Relaxed structures from a DFT study of Bi on Ge's site at the perfect screw dislocation in Ge (Fd-3m)

They can include metastable forms and reference structures, such as a clean host or a free molecule. Learned potentials proposed many of the starting structures, and made any amorphous part.

The defect in the dipole's cell (BiGe575, charge -1), relaxed in r2SCAN:
576
Lattice="21.2816 -19.7002 2.0054 20.7081 19.7002 -2.014 0 0 16.0607" pbc="T T T"
Ge 30.166 10.263 -0.991
Ge 27.833 9.486 -0.756
Ge 13.867 6.901 -0.659
Ge 13.872 9.359 -0.726
Ge 16.19 10.199 -0.585
Ge 23.174 10.285 -0.558
Ge 16.189 12.658 -0.559
Ge 25.488 13.592 -0.602
Ge 18.553 6.132 -0.486
Ge 25.511 6.194 -0.544
Ge 20.866 6.98 -0.469
Ge 20.857 9.44 -0.518
Ge 23.168 12.746 -0.514
Ge 18.503 13.504 -0.477
Ge 25.505 3.737 -0.385
Ge 23.206 2.89 -0.294
Ge 18.583 3.676 -0.335
Ge 18.48 15.963 -0.348
Ge 20.786 16.82 -0.321
Ge 20.722 19.275 -0.072
Ge 14.19 -0.476 0.048
Ge 16.447 0.377 -0.031
Ge 40.816 0.402 -0.014
Ge 5.841 0.473 0.086
Ge 30.038 0.511 0.326
Ge 36.078 3.627 0.345
Ge 25.739 -3.681 0.412
Ge 14.116 -2.94 0.369
Ge 5.718 2.921 0.371
Ge 28.052 -2.838 0.57
Ge 33.788 2.719 0.566
Ge 8.05 3.67 0.626
Ge 11.825 -6.296 0.748
Ge 11.837 -3.876 0.663
Ge 8.048 6.149 0.731
Ge 30.46 -6.972 0.874
Ge 31.325 7.033 0.952
Ge 10.36 9.418 1.01
Ge 31.343 9.479 0.987
Ge 9.469 -6.98 1.093
Ge 10.361 6.951 1.091
Ge 32.775 -6.165 1.222
Ge 28.973 6.296 1.247
Ge 12.696 10.193 1.233
Ge 32.776 -3.684 1.32
Ge 26.671 10.294 1.302
Ge 7.067 -2.772 1.439
Ge 12.755 2.796 1.405
Ge 28.871 3.881 1.418
Ge 15.051 6.104 1.399
Ge 17.365 9.392 1.438
Ge 24.346 9.473 1.436
Ge 26.674 12.762 1.356
Ge 15.015 13.477 1.433
Ge 22.037 6.165 1.549
Ge 17.372 6.935 1.493
Ge 24.35 7.014 1.474
Ge 19.68 10.239 1.487
Ge 19.672 12.698 1.524
Ge 21.985 13.543 1.517
Ge 4.753 -3.64 1.562
Ge 35.114 -2.949 1.559
Ge 15.071 3.643 1.553
Ge 10.756 -0.57 1.673
Ge 19.751 2.854 1.713
Ge 26.629 2.92 1.653
Ge 22.052 3.705 1.7
Ge 21.955 16 1.655
Ge 34.986 -0.503 1.829
Ge 26.621 0.453 1.936
Ge 17.54 -0.455 2.039
Ge 24.367 -0.404 2.008
Ge 2.296 0.437 1.979
Ge 12.972 0.368 1.963
Ge 19.839 0.4 1.988
Ge 37.301 0.373 1.957
Ge 6.976 -0.341 2.117
Ge 20.051 -16.843 2.254
Ge 22.354 -15.986 2.284
Ge 22.234 -3.702 2.306
Ge 17.595 -2.911 2.277
Ge 37.26 2.827 2.31
Ge 22.323 -13.528 2.426
Ge 19.955 -7.001 2.437
Ge 22.269 -6.158 2.449
Ge 15.288 -3.754 2.38
Ge 24.538 -2.85 2.351
Ge 4.55 3.74 2.384
Ge 17.662 -12.763 2.467
Ge 24.637 -12.686 2.508
Ge 17.652 -10.301 2.522
Ge 24.634 -10.226 2.542
Ge 19.968 -9.46 2.478
Ge 15.302 -6.21 2.522
Ge 15.342 -13.606 2.565
Ge 26.954 -6.926 2.622
Ge 10.626 -2.896 2.609
Ge 32.499 3.652 2.641
Ge 12.984 -9.491 2.738
Ge 26.951 -9.383 2.685
Ge 12.989 -7.041 2.743
Ge 29.307 -3.658 2.698
Ge 29.292 -6.13 2.819
Ge 9.206 3.006 2.759
Ge 32.536 6.116 2.836
Ge 9.105 0.597 3.045
Ge 30.078 0.594 2.959
Ge 30.159 10.296 3.047
Ge 33.981 -7.053 3.227
Ge 8.298 -6.123 3.172
Ge 11.55 6.112 3.17
Ge 8.317 -3.651 3.288
Ge 30.166 3.007 3.27
Ge 11.555 3.642 3.314
Ge 27.832 7.034 3.32
Ge 13.865 9.396 3.295
Ge 27.833 9.494 3.297
Ge 31.621 -2.892 3.352
Ge 13.873 6.931 3.363
Ge 16.193 10.202 3.425
Ge 16.188 12.656 3.447
Ge 25.483 13.58 3.402
Ge 18.545 6.126 3.529
Ge 25.511 6.203 3.484
Ge 20.86 6.974 3.544
Ge 20.853 9.433 3.496
Ge 23.169 10.278 3.457
Ge 23.165 12.737 3.499
Ge 18.499 13.511 3.537
Ge 36.286 -3.765 3.565
Ge 3.549 -2.839 3.629
Ge 16.261 2.816 3.623
Ge 25.491 3.746 3.649
Ge 38.592 -2.915 3.678
Ge 23.202 2.889 3.742
Ge 18.571 3.667 3.68
Ge 18.478 15.971 3.666
Ge 20.783 16.822 3.695
Ge 38.54 -0.455 3.908
Ge 27.957 -0.349 3.888
Ge 3.386 -0.395 3.975
Ge 20.999 -0.426 4.03
Ge 16.309 0.37 3.991
Ge 23.279 0.434 4.005
Ge 33.969 0.374 3.961
Ge 40.842 0.4 3.971
Ge 20.707 19.276 3.967
Ge 13.99 -0.49 4.099
Ge 5.643 0.459 4.066
Ge 23.529 -16.809 4.263
Ge 18.868 -16.03 4.293
Ge 18.762 -3.734 4.303
Ge 21.066 -2.881 4.282
Ge 31.757 -0.569 4.297
Ge 21.152 -12.722 4.444
Ge 18.788 -6.191 4.439
Ge 25.742 -3.646 4.425
Ge 14.114 -2.938 4.384
Ge 5.723 2.921 4.384
Ge 36.063 3.638 4.384
Ge 18.836 -13.57 4.452
Ge 25.81 -13.504 4.518
Ge 21.142 -10.261 4.488
Ge 16.479 -9.49 4.547
Ge 23.46 -9.419 4.534
Ge 16.475 -7.031 4.517
Ge 23.452 -6.957 4.483
Ge 33.737 2.799 4.535
Ge 14.161 -12.789 4.623
Ge 25.771 -6.112 4.582
Ge 11.781 -3.686 4.641
Ge 28.058 -2.784 4.55
Ge 28.13 -12.688 4.693
Ge 14.163 -10.333 4.692
Ge 28.131 -10.231 4.709
Ge 7.999 3.859 4.68
Ge 11.78 -6.163 4.752
Ge 8.004 6.278 4.761
Ge 30.466 -6.989 4.895
Ge 31.351 6.957 4.913
Ge 30.459 -9.449 4.966
Ge 10.366 9.425 5.026
Ge 31.349 9.423 4.978
Ge 9.46 -6.947 5.13
Ge 10.357 6.965 5.1
Ge 32.821 -6.298 5.222
Ge 32.833 -3.878 5.296
Ge 29.035 6.15 5.269
Ge 12.694 10.208 5.279
Ge 26.65 10.322 5.321
Ge 7.074 -2.813 5.422
Ge 29.026 3.67 5.403
Ge 15.048 6.089 5.412
Ge 26.654 12.777 5.378
Ge 15.024 13.461 5.446
Ge 12.762 2.758 5.452
Ge 17.369 6.932 5.511
Ge 24.342 7.015 5.494
Ge 17.363 9.393 5.453
Ge 24.337 9.474 5.455
Ge 19.68 10.239 5.501
Ge 19.674 12.7 5.536
Ge 21.99 13.549 5.529
Ge 4.758 -3.66 5.565
Ge 35.116 -2.946 5.571
Ge 26.694 2.921 5.643
Ge 15.076 3.622 5.573
Ge 22.029 6.17 5.565
Ge 9.072 0.549 5.687
Ge 19.74 2.855 5.729
Ge 22.04 3.712 5.719
Ge 21.964 16.009 5.667
Ge 35.192 -0.482 5.874
Ge 26.825 0.472 5.916
Ge 17.533 -0.459 6.005
Ge 6.856 -0.389 5.984
Ge 24.509 -0.393 6.017
Ge 2.297 0.435 6.043
Ge 19.815 0.4 5.978
Ge 37.45 0.371 5.978
Ge 12.853 0.324 6.127
Ge 20.056 -16.846 6.259
Ge 22.36 -15.995 6.292
Ge 22.246 -3.691 6.325
Ge 17.585 -2.913 6.284
Ge 37.286 2.818 6.315
Ge 22.331 -13.535 6.438
Ge 15.281 -3.762 6.399
Ge 24.558 -2.84 6.377
Ge 4.555 3.741 6.391
Ge 17.658 -12.758 6.486
Ge 24.644 -12.691 6.522
Ge 17.651 -10.298 6.54
Ge 19.969 -9.455 6.497
Ge 19.96 -6.996 6.457
Ge 15.299 -6.22 6.529
Ge 22.276 -6.151 6.467
Ge 15.34 -13.602 6.589
Ge 24.635 -10.233 6.556
Ge 26.951 -6.953 6.629
Ge 9.204 2.872 6.628
Ge 12.974 -9.499 6.72
Ge 26.96 -9.418 6.692
Ge 12.977 -7.038 6.706
Ge 29.272 -3.664 6.682
Ge 32.511 3.627 6.694
Ge 29.274 -6.135 6.825
Ge 10.625 -3.023 6.772
Ge 31.727 -0.614 6.94
Ge 32.523 6.104 6.854
Ge 30.169 10.253 7.043
Ge 10.725 -0.614 7.06
Ge 8.273 -6.113 7.203
Ge 31.626 -3.025 7.221
Ge 11.529 6.106 7.178
Ge 33.977 -7.036 7.293
Ge 8.274 -3.649 7.339
Ge 11.512 3.633 7.299
Ge 27.833 7.029 7.277
Ge 13.871 9.36 7.305
Ge 27.835 9.481 7.275
Ge 30.204 2.893 7.429
Ge 13.866 6.902 7.372
Ge 16.189 10.199 7.443
Ge 25.484 13.594 7.432
Ge 18.551 6.135 7.546
Ge 25.52 6.195 7.489
Ge 20.853 9.442 7.514
Ge 23.169 10.289 7.475
Ge 16.19 12.657 7.467
Ge 23.164 12.75 7.518
Ge 36.298 -3.791 7.557
Ge 3.568 -2.841 7.635
Ge 16.272 2.823 7.649
Ge 25.532 3.738 7.648
Ge 20.864 6.983 7.563
Ge 18.503 13.503 7.552
Ge 38.593 -2.92 7.7
Ge 23.224 2.891 7.738
Ge 18.573 3.678 7.699
Ge 18.482 15.961 7.681
Ge 20.786 16.819 7.708
Ge 33.874 0.308 7.832
Ge 38.551 -0.465 7.968
Ge 3.525 -0.392 8
Ge 20.98 -0.424 8.017
Ge 27.858 -0.384 8.045
Ge 16.444 0.377 8
Ge 23.28 0.433 7.971
Ge 40.831 0.398 8.008
Ge 20.726 19.274 7.958
Ge 14.187 -0.477 8.079
Ge 5.841 0.475 8.116
Ge 23.535 -16.807 8.28
Ge 18.883 -16.025 8.3
Ge 18.756 -3.728 8.313
Ge 21.062 -2.878 8.293
Ge 30.078 0.557 8.327
Ge 25.754 -3.664 8.443
Ge 14.113 -2.94 8.401
Ge 5.719 2.922 8.4
Ge 36.091 3.617 8.386
Ge 18.845 -13.567 8.462
Ge 25.814 -13.502 8.541
Ge 21.157 -12.721 8.453
Ge 21.146 -10.263 8.501
Ge 23.462 -9.42 8.547
Ge 16.465 -7.032 8.533
Ge 23.453 -6.961 8.498
Ge 18.781 -6.188 8.453
Ge 33.783 2.736 8.523
Ge 14.146 -12.78 8.641
Ge 16.473 -9.492 8.564
Ge 25.773 -6.126 8.594
Ge 28.072 -2.815 8.593
Ge 14.145 -10.311 8.705
Ge 11.834 -3.877 8.694
Ge 8.05 3.67 8.656
Ge 28.126 -12.666 8.76
Ge 28.128 -10.213 8.754
Ge 11.823 -6.297 8.778
Ge 8.048 6.149 8.761
Ge 30.462 -6.975 8.903
Ge 31.357 6.962 8.942
Ge 30.464 -9.441 8.981
Ge 10.36 9.418 9.041
Ge 31.358 9.427 8.998
Ge 9.469 -6.985 9.125
Ge 10.361 6.951 9.122
Ge 32.777 -6.175 9.252
Ge 32.783 -3.698 9.349
Ge 28.999 6.277 9.273
Ge 12.696 10.191 9.266
Ge 26.674 10.29 9.332
Ge 12.75 2.797 9.437
Ge 28.998 3.858 9.39
Ge 15.049 6.105 9.43
Ge 26.673 12.759 9.385
Ge 7.06 -2.763 9.469
Ge 17.369 6.939 9.525
Ge 24.354 7.015 9.503
Ge 17.361 9.397 9.471
Ge 24.346 9.473 9.464
Ge 19.677 10.242 9.519
Ge 15.017 13.468 9.463
Ge 21.981 13.546 9.549
Ge 4.749 -3.637 9.595
Ge 35.134 -2.996 9.563
Ge 15.066 3.644 9.585
Ge 22.039 6.166 9.578
Ge 19.668 12.7 9.557
Ge 10.752 -0.569 9.702
Ge 19.75 2.854 9.739
Ge 26.712 2.924 9.659
Ge 22.052 3.706 9.722
Ge 21.95 16.003 9.688
Ge 35.039 -0.569 9.815
Ge 24.381 -0.398 10.037
Ge 2.298 0.438 10.008
Ge 12.968 0.368 9.994
Ge 19.838 0.4 10.018
Ge 37.332 0.358 9.976
Ge 26.64 0.46 9.964
Ge 17.538 -0.456 10.068
Ge 6.97 -0.335 10.151
Ge 20.08 -16.845 10.261
Ge 22.373 -15.983 10.299
Ge 22.239 -3.699 10.335
Ge 17.593 -2.913 10.307
Ge 37.34 2.816 10.301
Ge 15.286 -3.758 10.409
Ge 24.544 -2.845 10.381
Ge 4.55 3.742 10.413
Ge 22.328 -13.525 10.453
Ge 17.661 -12.767 10.497
Ge 24.64 -12.684 10.536
Ge 19.968 -9.461 10.508
Ge 19.957 -7.001 10.467
Ge 22.271 -6.157 10.479
Ge 15.342 -13.615 10.587
Ge 17.651 -10.305 10.553
Ge 24.638 -10.224 10.571
Ge 15.3 -6.215 10.552
Ge 10.622 -2.895 10.639
Ge 32.567 3.615 10.644
Ge 26.954 -9.38 10.714
Ge 26.958 -6.922 10.651
Ge 29.314 -3.651 10.727
Ge 12.984 -9.499 10.766
Ge 12.987 -7.048 10.771
Ge 29.295 -6.126 10.846
Ge 9.202 3.007 10.792
Ge 32.556 6.089 10.868
Ge 30.102 0.602 10.97
Ge 9.103 0.598 11.077
Ge 30.168 10.285 11.051
Ge 8.294 -6.119 11.196
Ge 11.549 6.113 11.201
Ge 33.98 -7.056 11.261
Ge 8.311 -3.647 11.313
Ge 30.218 3.004 11.319
Ge 11.551 3.642 11.346
Ge 27.846 7.018 11.344
Ge 13.863 9.397 11.328
Ge 27.844 9.481 11.321
Ge 31.629 -2.895 11.38
Ge 13.872 6.931 11.395
Ge 25.483 13.579 11.431
Ge 25.52 6.202 11.509
Ge 20.853 9.434 11.525
Ge 16.19 10.207 11.461
Ge 23.17 10.278 11.486
Ge 16.183 12.664 11.486
Ge 23.164 12.738 11.529
Ge 36.29 -3.779 11.594
Ge 25.515 3.744 11.644
Ge 18.544 6.127 11.558
Ge 20.86 6.975 11.572
Ge 18.496 13.512 11.571
Ge 38.593 -2.922 11.709
Ge 3.545 -2.836 11.661
Ge 16.26 2.816 11.651
Ge 18.57 3.668 11.706
Ge 18.473 15.972 11.704
Ge 20.778 16.825 11.73
Ge 23.217 2.89 11.751
Ge 38.549 -0.463 11.94
Ge 27.977 -0.34 11.916
Ge 34.037 0.257 11.921
Ge 3.382 -0.392 12.009
Ge 16.307 0.37 12.02
Ge 23.284 0.436 12.03
Ge 40.848 0.398 12
Ge 20.699 19.278 12.005
Ge 13.989 -0.491 12.128
Ge 21.003 -0.425 12.056
Ge 5.638 0.463 12.099
Ge 23.531 -16.808 12.29
Ge 18.923 -16.029 12.297
Ge 18.764 -3.733 12.331
Ge 21.069 -2.88 12.31
Ge 31.778 -0.565 12.303
Ge 14.112 -2.939 12.414
Ge 33.979 2.656 12.351
Ge 5.715 2.925 12.418
Ge 36.191 3.645 12.355
Ge 18.843 -13.57 12.479
Ge 25.81 -13.502 12.548
Ge 21.156 -12.719 12.473
Ge 21.147 -10.258 12.517
Ge 16.476 -7.031 12.546
Ge 23.456 -6.954 12.512
Ge 18.79 -6.191 12.468
Ge 25.748 -3.642 12.454
Ge 14.166 -12.788 12.644
Ge 16.482 -9.49 12.577
Ge 23.465 -9.416 12.563
Ge 25.775 -6.109 12.611
Ge 28.065 -2.778 12.581
Ge 28.13 -12.687 12.724
Ge 14.167 -10.332 12.721
Ge 28.13 -10.231 12.739
Ge 11.779 -3.687 12.669
Ge 7.993 3.859 12.713
Ge 11.78 -6.165 12.779
Ge 8.002 6.279 12.792
Ge 30.464 -6.987 12.925
Ge 31.348 6.986 12.928
Ge 30.458 -9.448 12.995
Ge 31.346 9.444 12.995
Ge 9.461 -6.954 13.143
Ge 10.356 6.967 13.131
Ge 10.364 9.427 13.057
Ge 32.818 -6.297 13.255
Ge 32.831 -3.877 13.332
Ge 29.039 6.143 13.307
Ge 12.692 10.21 13.311
Ge 26.656 10.317 13.344
Ge 28.977 3.656 13.428
Ge 15.049 6.088 13.442
Ge 26.657 12.773 13.403
Ge 7.073 -2.812 13.45
Ge 12.763 2.758 13.483
Ge 17.369 6.932 13.541
Ge 24.343 7.013 13.518
Ge 17.363 9.393 13.485
Ge 24.342 9.472 13.48
Ge 19.681 10.239 13.532
Ge 15.018 13.473 13.49
Ge 4.756 -3.66 13.594
Ge 35.121 -2.968 13.604
Ge 15.078 3.621 13.603
Ge 22.029 6.169 13.591
Ge 19.674 12.7 13.567
Ge 21.99 13.548 13.561
Ge 9.072 0.549 13.718
Ge 26.655 2.915 13.666
Ge 22.048 3.711 13.734
Ge 21.963 16.009 13.698
Ge 19.746 2.855 13.75
Ge 35.201 -0.514 13.904
Ge 26.824 0.469 13.943
Ge 17.535 -0.458 14.033
Ge 6.855 -0.387 14.013
Ge 24.508 -0.395 14.044
Ge 19.817 0.4 14.004
Ge 37.451 0.364 14.006
Ge 2.291 0.436 14.079
Ge 12.853 0.323 14.158
Ge 20.065 -16.848 14.289
Ge 22.365 -15.995 14.322
Ge 17.587 -2.911 14.312
Ge 37.3 2.813 14.345
Ge 15.284 -3.76 14.427
Ge 22.246 -3.691 14.353
Ge 24.557 -2.843 14.405
Ge 4.546 3.741 14.427
Ge 22.331 -13.535 14.469
Ge 17.665 -12.754 14.517
Ge 19.974 -9.452 14.525
Ge 19.962 -6.994 14.486
Ge 22.277 -6.151 14.496
Bi 32.405 3.637 14.538
Ge 15.346 -13.596 14.607
Ge 24.644 -12.691 14.553
Ge 17.659 -10.293 14.568
Ge 24.634 -10.233 14.587
Ge 15.302 -6.216 14.558
Ge 12.979 -9.494 14.747
Ge 26.959 -9.418 14.722
Ge 12.98 -7.034 14.734
Ge 26.95 -6.953 14.66
Ge 29.269 -3.661 14.716
Ge 9.203 2.873 14.658
Ge 10.627 -3.023 14.803
Ge 29.273 -6.132 14.857
Ge 32.527 6.329 14.934
Ge 31.72 -0.591 14.956
Ge 10.725 -0.614 15.091
Ge 8.277 -6.12 15.225
Ge 31.621 -3.007 15.25
Ge 11.529 6.106 15.208
Ge 33.975 -7.033 15.327
Ge 11.513 3.633 15.329
Ge 27.823 7.034 15.302
Ge 8.276 -3.653 15.363
Ge 36.285 -3.774 15.612
Ge 29.951 2.841 15.559
Ge 38.585 -2.915 15.737
Ge 3.568 -2.842 15.666
Ge 16.279 2.823 15.677
Ge 33.873 0.317 15.844
Ge 38.534 -0.46 16.012
Ge 3.524 -0.393 16.031
Ge 20.979 -0.423 16.045
Ge 23.278 0.433 15.998
Ge 27.827 -0.415 16.08
Ge 23.523 -16.806 16.32
Ge 18.89 -16.027 16.334
Ge 18.76 -3.721 16.343
Ge 21.064 -2.875 16.322
Ge 18.844 -13.57 16.494
Ge 21.156 -12.723 16.484
Ge 21.143 -10.265 16.531
Ge 23.447 -6.969 16.529
Ge 18.788 -6.178 16.482
Ge 25.812 -13.501 16.573
Ge 16.491 -9.469 16.591
Ge 23.459 -9.425 16.578
Ge 16.476 -7.015 16.563
Ge 25.764 -6.137 16.625
Ge 14.183 -12.733 16.676
Ge 14.167 -10.273 16.734
Ge 28.124 -12.665 16.791
Ge 28.127 -10.212 16.785
Ge 30.463 -9.439 17.013
